Calculated properties

Q: What does r²SCAN give for an interstitial lanthanum impurity in amorphous hydrogenated silicon-rich nitride (SiN:H, 13% H) (in the +2 charge state, mean over the most stable site of each cell) (remark: this method missed its lab check; the glass is a bond-switching model; charge or spin leaves the guest in some cells)?
A: The distance from La to its nearest atom is 2.52 Å.

Q: What does r²SCAN give for La interstitial in a-Ta3N5 (in the +3 charge state, mean over the most stable site of each cell) (remark: this method missed its lab check; a learned potential made the glass)?
A: The distance from La to its nearest atom is 2.39 Å.